Compound, Symmetry, Case, measured, Functional, Remark, Result
TiAsS4, No. 10, -, -, rev-vdW-DF2, -, optical reflectivity at a wavelength of 589 nm 34.67 %; index of refraction at 589 nm 2.846; 589 nm extinction coefficient 1.623; index of refraction at 193 nm 0.923; 193 nm extinction coefficient 2.394
Ca2SrCuO4, Cmmm, on the lattice of Ca2CdCuO4, -, PBEsol, -, optical reflectivity at a wavelength of 589 nm 8.244 %; index of refraction at 589 nm 1.798; 589 nm extinction coefficient 0.093; index of refraction at 193 nm 2.320; 193 nm extinction coefficient 0.971
Ru4Pd4Ni, No. 139, "ε_[001] = +3%, uniaxial", -, TASK, -, optical reflectivity at a wavelength of 589 nm 77.46 %; index of refraction at 589 nm 2.683; 589 nm extinction coefficient 5.836; index of refraction at 193 nm 0.820; 193 nm extinction coefficient 2.190
USb2, No. 129, -, -, PBEsol, -, optical reflectivity at a wavelength of 589 nm 54.08 %; index of refraction at 589 nm 3.557; 589 nm extinction coefficient 3.196; index of refraction at 193 nm 1.290; 193 nm extinction coefficient 2.759
HfZrTiSnS8, No. 10, -, -, rev-vdW-DF2, -, optical reflectivity at a wavelength of 589 nm 42.19 %; index of refraction at 589 nm 3.345; 589 nm extinction coefficient 2.065; index of refraction at 193 nm 1.969; 193 nm extinction coefficient 2.272
Pb2FeTaO6, No. 123, ε_biax = -3.6% in the (110) plane, -, MS2, "not the ground state; doubtful: the run may have ended in a false, metastable or unconverged electronic or spin state", optical reflectivity at a wavelength of 589 nm 26.79 %; index of refraction at 589 nm 3.116; 589 nm extinction coefficient 0.291; index of refraction at 193 nm 2.113; 193 nm extinction coefficient 1.987
Hf6CoGa2, P-62m, at 4 GPa, -, r²SCAN, -, optical reflectivity at a wavelength of 589 nm 47.24 %; index of refraction at 589 nm 3.254; 589 nm extinction coefficient 2.564; index of refraction at 193 nm 1.617; 193 nm extinction coefficient 2.107
ordered Mg1.5Hg0.5Ag, No. 123, -, -, r2SCAN-L, -, optical reflectivity at a wavelength of 589 nm 86.27 %; index of refraction at 589 nm 0.971; index of refraction at 193 nm 0.508; 193 nm extinction coefficient 1.316
MgBi2O6, P42/mnm, +1% biaxial strain in the (001) plane, -, r²SCAN, -, optical reflectivity at a wavelength of 589 nm 20.12 %; index of refraction at 589 nm 2.524; 589 nm extinction coefficient 0.469; index of refraction at 193 nm 1.774; 193 nm extinction coefficient 0.655
SrO2, No. 62, ε_biax = +1.6% in the (001) plane, -, HSE06, -, optical reflectivity at a wavelength of 589 nm 6.304 %; index of refraction at 589 nm 1.671; 589 nm extinction coefficient 0.000; index of refraction at 193 nm 1.862; 193 nm extinction coefficient 0.156
CuTa4W5, No. 123, -, -, PBEsol, -, optical reflectivity at a wavelength of 589 nm 61.74 %; index of refraction at 589 nm 2.960; 589 nm extinction coefficient 3.908; index of refraction at 193 nm 1.569; 193 nm extinction coefficient 3.219
Ga4NP3, No. 156, -, -, LAK, -, optical reflectivity at a wavelength of 589 nm 25.23 %; index of refraction at 589 nm 3.011; 589 nm extinction coefficient 0.141; index of refraction at 193 nm 2.146; 193 nm extinction coefficient 2.765
D022 NbPd3, No. 139, ε_biax = +1.2% in the (001) plane, -, r²SCAN, -, optical reflectivity at a wavelength of 589 nm 54.01 %; index of refraction at 589 nm 4.829; 589 nm extinction coefficient 2.832; index of refraction at 193 nm 0.928; 193 nm extinction coefficient 2.258
simple hexagonal Si, -, initial structure: P6/mmm, Si (Fd-3m): refractive index = 3.44 (bulk), PBEsol, -, optical reflectivity at a wavelength of 589 nm 71.09 %; index of refraction at 589 nm 5.186; 589 nm extinction coefficient 5.787; index of refraction at 193 nm 0.400; 193 nm extinction coefficient 2.815
V4Mo3Ru, No. 123, -, -, r²SCAN, -, optical reflectivity at a wavelength of 589 nm 61.98 %; index of refraction at 589 nm 3.773; 589 nm extinction coefficient 4.113; index of refraction at 193 nm 0.812; 193 nm extinction coefficient 2.901
Sr2CuN2O8, No. 12, -, -, PBEsol, -, optical reflectivity at a wavelength of 589 nm 13.22 %; index of refraction at 589 nm 1.887; 589 nm extinction coefficient 0.602; index of refraction at 193 nm 1.996; 193 nm extinction coefficient 0.517
In3GaP3Sb, No. 8, -, -, PBEsol, -, optical reflectivity at a wavelength of 589 nm 39.86 %; index of refraction at 589 nm 4.067; 589 nm extinction coefficient 1.173; index of refraction at 193 nm 0.963; 193 nm extinction coefficient 2.370
SrNiH6, No. 166, -, -, HSE06, doubtful: two programs disagree under PBEsol, optical reflectivity at a wavelength of 589 nm 14.31 %
NbSn2S3Se3, No. 146, pressure: 4 GPa, -, r2SCAN+rVV10, -, optical reflectivity at a wavelength of 589 nm 32.11 %; index of refraction at 589 nm 3.092; 589 nm extinction coefficient 1.214; index of refraction at 193 nm 1.892; 193 nm extinction coefficient 2.367
Zr4Ru, No. 166, constrained to the Ti4Ru lattice, -, r²SCAN, -, optical reflectivity at a wavelength of 589 nm 62.95 %; index of refraction at 589 nm 3.491; 589 nm extinction coefficient 4.186; index of refraction at 193 nm 1.371; 193 nm extinction coefficient 2.895
As2SSe2, C2/m, at 2 GPa, As2SSe2 (amorphous) at ambient pressure: refractive index = 2.7 (at 1550 nm), r2SCAN+D3(BJ), -, optical reflectivity at a wavelength of 589 nm 50.44 %; index of refraction at 589 nm 5.034; index of refraction at 193 nm 1.185; 193 nm extinction coefficient 2.041
Fe5CoAl2, No. 55, -, -, r²SCAN, -, optical reflectivity at a wavelength of 589 nm 58.22 %; index of refraction at 589 nm 2.726; 589 nm extinction coefficient 3.495; index of refraction at 193 nm 1.636; 193 nm extinction coefficient 1.876
Hf2V3Fe, No. 166, -, -, PBEsol, -, optical reflectivity at a wavelength of 589 nm 63.53 %; index of refraction at 193 nm 1.189
stannite Cu2HgSnSe4, -, ε_biax = -1.2% in the (001) plane, -, r²SCAN, -, optical reflectivity at a wavelength of 589 nm 28.96 %; index of refraction at 589 nm 2.845; 589 nm extinction coefficient 1.112; index of refraction at 193 nm 2.000; 193 nm extinction coefficient 1.732